{"formula": "scheelite-type calcium chromate", "xc": "HSE06 hybrid DFT", "computed band gap [eV]": 3.6}
{"formula": "CuZnGaS3", "sg": "I-42d", "xc": "HSE06 hybrid DFT", "computed band gap [eV]": 2.3}
{"formula": "TaTe₇S₁₆", "sg": "R-3m, #166", "xc": "HSE06+D3", "computed band gap [eV]": 0.0}
{"formula": "Fe₃Ni₁₃", "sg": "P-6m2, #187", "xc": "r2SCAN meta-GGA", "computed band gap [eV]": 0.0}